Calculated properties

TASK predicts that P5Y [P2_1/m, #11] (under uniaxial strain of +3% in the [100] direction, other dimensions fixed) has a calculated band gap of 0.6 eV.

HISS gives UCo4Sn [F-43m] (+0.5% uniaxial strain along [111]) a calculated band gap of 0.0 eV.

r2SCAN gives Zr3Pt2NiGe3 [P3m1] (on the lattice of Ti3Pt2NiGe3) a calculated band gap of 1.1 eV.

DD-r2SCANH predicts that Pb2S4Si [P2_1/m, #11] has a calculated band gap of 2.8 eV.